| formula | case | method | remark | result |
|---|---|---|---|---|
| Si(100)-(2×1), with one H on each dimer atom | etch step (*Si)2SiF2 + HF(g) + HF(g) → (*Si)SiF3 + *SiH + HF(g) (HF breaking the Si-Si back bond, with a second HF as the proton's relay; once the site has reacted with 1 HF), 1.18 nm² cell | r2SCAN+rVV10 | this method missed its lab check on barriers; other bonds change too | forward activation barrier starting from the adsorbed reactant 1.53 eV; TS energy relative to separated reactants 0.82 eV; reverse barrier from the adsorbed products 2.35 eV |
| α-quartz SiO2(0001) with 9.7 geminal silanols per nm² | etch step (*O)SiCl3 + HCl(g) + H2O(g) → *OH + H2O(g) + SiCl4(g) (HCl breaking the last Si-O back bond, with H2O as the proton's relay; once the site has reacted with 1 HCl), 1.44 nm² cell | RPBE//r2SCAN+rVV10 | r2SCAN+rVV10 missed its lab check on barriers; a lower adsorbed state, with the proton already passed, may exist | E(TS) − E(adsorbed reactants) 1.60 eV |
| Si0.5Ge0.5(100)(2×1)-H with all dimer atoms singly H-terminated | reaction Si-H* + GaMe3 → Si-GaMe2* + CH4 (ligand exchange on a hydrogen-ended surface), 1.22 nm² slab cell | RPBE//r2SCAN+rVV10 | not checked against measurements; one random arrangement of the alloy | surface reaction barrier from the adsorbed reactant, E_act 1.14 eV; transition state energy with respect to the isolated reactants 1.50 eV; reverse barrier from the adsorbed products 1.99 eV; overall reaction barrier, maximum energy rise from any state to a subsequent state, including product desorption 1.50 eV |
| amorphous Al2O3 with 7.2 F/nm² | ligand transfer F* + SiCl4 → Cl* + SiFCl3, which hands Cl to a top Al atom (originally bonded to 2 O and 2 F), lateral cell area of 1.11 nm² | ωB97M-V//r2SCAN+rVV10 | r2SCAN+rVV10 missed its lab check on barriers; one patch of a glass that a learned potential made; the surface is metastable, as it has a lower form | forward activation barrier starting from the adsorbed reactant 0.69 eV; TS energy relative to separated reactants 0.12 eV; reverse barrier from the adsorbed products 0.80 eV; overall activation energy with desorption included, taken as the largest climb from any state to a later one 0.69 eV |
| amorphous Si3N4 surface with 4.3 NH2 nm⁻² and 4.3 NH nm⁻² | reaction N-H* + Ru(EtCp)(dmpd) → N-Ru(EtCp)* + Hdmpd (Ru(EtCp)(dmpd) = (2,4-dimethylpentadienyl)(ethylcyclopentadienyl)ruthenium) at a full inhibitor layer of butanal (bound by butanal → C4H8O*; 0.9 per nm²), lateral cell area: 1.16 nm² | r2SCAN+rVV10 | not checked against measurements; crowded by its periodic images; from a constrained structure, not a true saddle; its edge-sharing tetrahedra may be unusually reactive; one patch of a glass that a learned potential made; the slab has a lower form | E_TS − E_IS, with the adsorbed state as initial state (IS) 1.56 eV |
| 4H-SiC(0001), with one H on each top Si atom | reaction Si-H* + RuO4 → Si-(RuO4·H)*, 0.98 nm² cell | rev-vdW-DF2//r2SCAN+rVV10 | r2SCAN+rVV10 missed its lab check on barriers; on the hexagonally stacked one of this polytype's two terraces | E_TS − E_IS, with the adsorbed state as initial state (IS) 0.45 eV; TS energy relative to separated reactants 0.22 eV |
| H-terminated Ge0.875Sn0.125(001)-(2×1), pseudomorphically strained to Ge (−1.9%) | reaction H* + H* → H2(g) (recombinative desorption) at the two atoms of one dimer (Ge-H and Ge-H), 2.56 nm² slab cell | rev-vdW-DF2//r2SCAN+rVV10 | r2SCAN+rVV10 missed its lab check on barriers; one random arrangement of the alloy | activation energy E_a 1.79 eV; reverse barrier from the adsorbed products 1.02 eV |
| clean W(110) surface | reaction C4H10N* → C4H9* + HN* at a full inhibitor layer of butylamine (bound by BuNH2 → C4H10N* + ½ H2; 6.1 per nm²), lateral cell area: 1.48 nm² | r2SCAN+rVV10 | this method missed its lab check on layers' densities and losses | reaction barrier 1.46 eV |
| clean (100) surface of TiN | reaction phenol → C6H5O* + H* (by C-H scission, on the surface's metal atoms), lateral cell area: 1.16 nm² | rev-vdW-DF2//r2SCAN+rVV10 | r2SCAN+rVV10 missed its lab check on barriers | E_TS − E_IS, with the adsorbed state as initial state (IS) 1.56 eV; TS energy relative to separated reactants 0.63 eV |
| amorphous-phase TiO2 | reaction Ti-O + H2 → Ti-H + H-O of one molecule with one Ti-O bond, via the lowest-energy TS located among the bonds studied | PBE0-D3(BJ) on r2SCAN+rVV10 geometries | barely checked against measurements; a learned potential made the glass; probably about 0.2 eV too low, to judge by coupled cluster on molecules; the search is unsure in glasses with a metal; reducing the cations instead may be far more favourable; the attacked bond doesn't fully break; includes the molecule's move from another atom, where it may react more easily | activation energy relative to the molecule's lowest-energy state next to the bond 0.48 eV |
| otherwise H-covered Ge(001) with a (2×1) reconstruction | reaction SiHCl3(g) → SiCl3* + H* (dissociative adsorption) at the two atoms of one dimer (bare Ge and bare Ge), 2.56 nm² slab cell | r2SCAN+rVV10 | this method missed its lab check on barriers | surface reaction barrier from the adsorbed reactant, E_act 0.54 eV; transition state energy with respect to the isolated reactants 0.14 eV; reverse activation barrier E_a(rev) 2.04 eV; energetic span of the reaction path (largest rise from any state to a later one) 0.54 eV |
| amorphous HfO2 with 6.7 OH per nm² | reaction MoCl5 → MoCl4* + Cl*, 1.19 nm² cell | r2SCAN+rVV10 | this method missed its lab check on barriers; includes a rearrangement of the surface; one patch of a glass that a learned potential made; other bonds change too | E_TS − E_IS, with the adsorbed state as initial state (IS) 0.35 eV |
| clean Mo(110) surface | reaction C4H10O3P* → C4H9* + HO3P* at a full inhibitor layer of butylphosphonic acid (bound by BuPO3H2 → PC4H10O3* + ½ H2; 5.9 per nm²), lateral cell area: 1.54 nm² | r2SCAN+rVV10 | this method missed its lab check on layers' densities and losses; a lower path may exist; a structure isn't fully relaxed; other bonds change too | reaction barrier 5.67 eV |
| fluorinated (111) surface of cubic bixbyite In2O3, 3.4 F atoms/nm² | ligand transfer F* + SOCl2 → Cl* + SOFCl, which hands Cl to a top In atom (originally bonded to 3 O and 3 F), lateral cell area of 1.78 nm² | RPBE//r2SCAN+rVV10 | r2SCAN+rVV10 missed its lab check on barriers; a higher saddle may lie on the way; the barrier may be largely the molecule's release from another site | forward activation barrier starting from the adsorbed reactant 1.15 eV; TS energy relative to separated reactants 1.39 eV; reverse barrier from the adsorbed products -0.02 eV |